Calculated properties

compound & symmetry & method & volume [Å³ per atom] \\
\hline
SnMoSe$_{3}$Te & Pm & r2SCAN+rVV10 & 24.9 \\
V$_{2}$Mo$_{2}$S$_{4}$Te$_{3}$Se & Pm & rev-vdW-DF2 & 20.7 \\
Y$_{5}$RhAu$_{4}$ & P4/mmm & r²SCAN & 22.4 \\
La$_{2}$YIn$_{3}$SeS$_{5}$ & Cm & r²SCAN & 28.4 \\